formula & symmetry & method & bare plasma frequency ω$_{pl}$ [eV] & rms Fermi velocity ⟨v_F²⟩^(1/2) [×10⁵ m/s] & λ × ρ$_{0}$ [×10⁻¹⁶ Ω m²] & minimum plasma frequency [eV] & maximum plasma frequency [eV] & ρλ along the most favorable axis [×10⁻¹⁶ Ω m²] \\
\hline
RhSb$_{2}$ & Pnnm & r2SCAN & 3.35 & 6.49 & 28.9 & 2.40 & 4.67 & 14.7 \\
La$_{5}$SbS$_{4}$ & Immm & r2SCAN+rVV10 & 4.27 & 6.07 & 17.0 & 3.46 & 4.87 & 13.9 \\